First-principles data

crystal & functional & remark & thermochemical threshold energy at 0 K [eV] \\
\hline
O⁻ formation via the gas-phase ion-pair process SrO + e → O⁻ + Sr⁺ + e & CCSD(T)//ωB97X-D3(BJ) & not checked against measurements & 8.40 \\